{"compound": "a free-standing (0001) film of 7 cation layers cut from α (corundum, R-3c) Al2O3", "system": "indexed on a 4.8 × 4.8 × 13.0 Å cell, 2×2 cell, bare, doped with 1 Ga for Al per 78 Å² cell, dopants in the outermost cation layer", "method": "r²SCAN+rVV10", "remark": "this method missed its lab check", "Ga segregation energy relative to the film centre, negative when favourable [eV per Ga]": -0.525}
{"compound": "alpha-Al2O3", "system": "point defect Ca(Al), charge 0, spin 1/2, about C1 symmetry, nucleus: O with 3 Al at 1.86 to 1.96 Å, 1 O at 2.12 Å and 1 Ca at 2.15 Å, with the most spin", "method": "HSE06", "smallest-magnitude principal value of the ¹⁷O hyperfine tensor [MHz]": 7.72, "principal component of A(¹⁷O) with the second-largest magnitude [MHz]": 8.26, "oxygen-17 hyperfine interaction tensor eigenvalue farthest from zero [MHz]": -223, "A_iso^core(¹⁷O) [MHz]": 64.2}
{"compound": "amorphous In-Ga mixed oxide with a molar In-to-Ga ratio of 3:1", "system": "In atom (bonded to 4 O; 3.60 Å from the defect) at an O vacancy holding one H (charge -1; as H on metal; the missing O was bonded to 3 In and 1 Ga; nearest metals In at 2.1 Å, In at 2.2 Å, Ga at 2.5 Å, In at 2.7 Å and In at 3.6 Å)", "method": "r2SCAN", "remark": "not checked against measurements; a learned potential made the glass; it may ionize in a larger cell; metals trap two of the electrons, and in HSE06 such forms are almost never as stable as charge +1; without the cell's charged background, about 0.2 eV higher per unit of positive charge; with the core hole its sign may differ", "initial-state In 1s core-level binding energy shift relative to the In average in the defect-free film [eV]": 0.18, "initial-state contribution to the In 1s binding energy shift, referenced to the same atom with no defect present [eV]": -0.07}
{"compound": "amorphous Ga-Zn mixed oxide with a molar Ga-to-Zn ratio of 1:1", "system": "H atom (neighbours Ga at 1.59 Å (which has 4 O), Zn at 1.81 Å (3 O); nearest O at 2.74 and 2.75 Å; H at 2.20 Å) at an O vacancy holding two H (charge 0; as two H on metals; the missing O was bonded to 2 Ga and 1 Zn; nearest metals Ga at 1.8 Å, Ga at 2.1 Å, Zn at 2.1 Å, Ga at 3.5 Å and Zn at 3.7 Å)", "method": "LAK on r²SCAN geometries", "remark": "such values missed their lab check, which had only other elements; a learned potential made the glass", "quadrupolar coupling C_Q(²H) [MHz]": 0.100, "electric-field-gradient (EFG) asymmetry η": 0.05}
{"compound": "SiClI2_ad → SiClI_ad + I_ad on TiSi2(021) (C49 phase, Si termination, axes b > c > a)", "method": "harmonic transition-state theory on r²SCAN+rVV10//rev-vdW-DF2", "remark": "the same calculation in rev-vdW-DF2 missed its lab check on barriers; the surface itself rearranges; further bonds break past the saddle", "log₁₀(k_−1/s⁻¹), reverse step, per site with θ = 1 for each reacting adsorbate, T = 300 °C": 4.3}
{"compound": "bare monoclinic HfO2(-111)", "system": "one impact of a neutral 50 eV Kr atom, incident along the normal, on a line that passes 0.80 Å from O 1.2 Å below the top and 1.59 Å from Hf 1.2 Å below the top, slab at 0 K", "method": "RPBE on r²SCAN geometries", "remark": "not checked against measurements; one trajectory, not a mean", "post-impact energy of the relaxed slab and all species leaving it, kinetic energy excluded, with respect to the original slab and the isolated projectile [eV]": 5.48}
{"compound": "GaN", "system": "Fe(Ga)–S(N) pair, charge +1, spin 5/2, about C3v symmetry, nucleus: N with 1 Fe at 1.93 Å and 3 Ga at 1.94 to 1.96 Å, 1.93 Å from the atom with the most spin, mean of 3 alike", "method": "r²SCAN on HSE06 geometries", "¹⁴N nuclear quadrupole coupling constant [MHz]": -1.05, "integrated spin magnetization in the atom's Voronoi volume [electrons]": 0.204}
{"compound": "initially clean Ge(100)-p(2×2) with buckled dimers after adsorption of 3.1 I atoms per nm²", "system": "1.28 nm² supercell", "method": "r²SCAN+rVV10", "initial-state mean Bader charge of the surface germanium atoms that go on to bond 1 added I [e]": 0.07, "mean net atomic charge (Bader) after modification, surface Ge with 1 added I neighbours [e]": 0.26, "mean interatomic distance, prior to modification, along the Ge–Ge back bonds that stay intact, for surface Ge binding 1 added I [Å]": 2.500, "final mean length of surviving Ge–Ge back bonds at surface Ge coordinated by 1 added I [Å]": 2.486}
{"compound": "uncovered (110) face of molybdenum", "system": "C atom (bonded to O and 3 C; C-O 1.44 Å, C-C 1.53 Å; one of 3 alike) of intact adsorbed Hf(OtBu)4, adsorbate coverage of 0.65 per nm²", "method": "r²SCAN ΔSCF on r²SCAN+rVV10 geometries", "remark": "not checked against measurements", "core-level C 1s binding-energy shift (relative to C bonded to O and 3 C in gaseous Hf(OtBu)4, after adding the adsorbate-free surface's work function) [eV]": -0.28, "initial-state part of the C 1s shift (relative to C bonded to O and 3 C in gaseous Hf(OtBu)4, after adding the adsorbate-free surface's work function) [eV]": 1.74, "final-state (screening) part of the C 1s shift (relative to C bonded to O and 3 C in gaseous Hf(OtBu)4, after adding the adsorbate-free surface's work function) [eV]": -2.02}
{"compound": "hexagonal La2O3", "space_group": "P-3m1", "system": "Fe on La's site", "method": "HSE06", "remark": "this method missed its lab check on levels", "emission linewidth at 300 K for hole capture by the -1 charge state [eV]": 0.79}
{"compound": "ordered Mg0.5Zn0.5Se", "space_group": "P-4m2", "system": "point defect Na(Mg), alloy with an ordered atomic arrangement", "method": "r²SCAN+rVV10 with HSE06 band edges", "remark": "this method missed its lab check", "q_max (stable charge states) [e]": 1, "lowest thermodynamically stable charge state [e]": -1}
{"compound": "amorphous In-Ga-Zn oxide (In:Ga:Zn = 1:2:1)", "system": "O atom (bonded to 1 In, 1 Ga and 2 Zn; to 1 In, 1 Ga and 1 Zn without the defect; 2.88 Å from the defect) at an O vacancy with one H 3.3 Å away (charge -1; as H on metal; the missing O was bonded to 2 Ga and 1 Zn; the metals nearest to the vacant site are In at 1.5 Å, Ga at 1.8 Å, Zn at 2.1 Å, In at 3.2 Å and Ga at 3.3 Å)", "method": "r2SCAN", "remark": "not checked against measurements; a learned potential made the glass; metals trap two of the electrons, and in HSE06 such forms are almost never as stable as charge +1; without the cell's charged background, about 0.2 eV higher per unit of positive charge; with the core hole its sign may differ", "initial-state O 1s core-level binding energy shift relative to the O average in the defect-free film [eV]": -0.33, "initial-state contribution to the O 1s binding energy shift, referenced to the same atom with no defect present [eV]": 0.29}
{"compound": "β-Ga2O3", "space_group": "C2/m", "system": "Li(Ga)–Li(Ga) pair, -1 charge state, spin-1/2, at Ga sites with 4 and 4 O neighbors at average distances of 1.84 and 1.84 Å respectively, near-C2 symmetry", "method": "DD-PBE0 on HSE06 geometries", "combined contribution of all gallium atoms to the net spin magnetisation [electrons]": -0.02, "combined contribution of all lithium atoms to the net spin magnetisation [electrons]": 0.00, "combined contribution of all oxygen atoms to the net spin magnetisation [electrons]": 1.02}
{"compound": "4H-SiC", "system": "B(Si)–Mg(Si) pair, 4H polytype, charge -1, spin 1, on the quasi-cubic site of Si and the quasi-cubic site of Si, about C1 symmetry, nucleus: Si with 4 C at 1.88 to 1.90 Å, 1.88 Å from the atom with the most spin", "method": "HSE06", "remark": "the ground state is unsure", "integrated spin magnetization in the atom's Voronoi volume [electrons]": 0.006, "s-orbital spin population in the atom's PAW sphere [electrons]": -0.004, "atomic p spin population ρp (PAW sphere) [electrons]": -0.006, "d-projected spin magnetization within the atom's PAW sphere [electrons]": 0.011}
{"compound": "GaP", "system": "point defect F(P)", "method": "HSE06", "shortest F–Ga bond length, q = -2 [Å]": 1.84, "magnitude of the F displacement from its lattice site for defect charge -2 [Å]": 1.32}
{"compound": "OH-terminated α-cristobalite SiO2(101) with 4.9 single Si-OH groups per nm²", "system": "band of the O-H stretch of OH bonded to Hf (the 2nd highest in wavenumber of 3 such; one mode per cell) at the reacting site before the step Hf-O-H* + SiH(NMe2)3 → Hf-O-SiH(NMe2)2* + HNMe2 (earlier: HfCl4 binds at O-H and loses Cl as HCl, then H2O replaces the grafted group's Cl with OH, releasing HCl (three times)), 1.6 nm² surface cell", "method": "rev-vdW-DF2", "remark": "such values missed their lab check in r2SCAN+rVV10", "ν̃_harm [cm-1]": 3728}